Crystal	Symmetry	Functional	Result
intermetallic ScAuPb	F-43m	r²SCAN	E_hull 0.0 meV atom⁻¹; atomisation energy per atom 4.08 eV atom⁻¹; theoretical density 10.49 g/cc; formation energy E_f calculated with spin–orbit coupling (SOC) -0.682 eV atom⁻¹
C11H20Cl3NO3	P21	r2SCAN+rVV10	E_hull 174 meV atom⁻¹; atomisation energy per atom 4.26 eV atom⁻¹; theoretical density 1.47 g/cc